Calculated properties

Task: estimate the r²SCAN+D3(BJ) result for Se₂S (P2₁) (P = 8 GPa).
Answer: longest distance from Se to its first shell of neighbours 2.546 Å and change in volume -24.79 %